r2SCAN+rVV10 predicts that the etch step (*N)2(*NH)SiCl + HF(g) → (*N)(*NH)SiClF + *NH (HF breaking the Si-N back bond (to *N)) on β-Si3N4(0001) with 6.0 NH2 and 6.0 NH per nm² (1.50 nm² cell) (remark: the saddle covers only a later part of the step) has a zero-point correction to the activation barrier (from the adsorbed state) of 0.05 eV and a zero-point correction to the transition-state energy (relative to the separated reactants) of 0.10 eV.